First-principles data

* Magnéli phase Ti4O7, substitutional vanadium on the Ti site (site 4 of 4), 1 in 16: HSE06 (remark: doubtful: the cell isn't fully relaxed) substitution energy 0.0 eV